First-principles data

NiIr3Si2 (#115), neutral Ir-on-Si antisite defect, supercell of 24 atoms
functional: r2SCAN meta-GGA
average displacement of first-nearest-neighbor atoms away from the defect site: 0.085 angstrom
maximum host-atom displacement: 0.114 angstrom

Ni3Pt2Co3 (#115), neutral Pt-on-Ni antisite defect (next to 4 Co, 4 Ni and 4 Pt), supercell of 32 atoms
functional: r2SCAN meta-GGA
average displacement of first-nearest-neighbor atoms away from the defect site: 0.044 angstrom
maximum host-atom displacement: 0.059 angstrom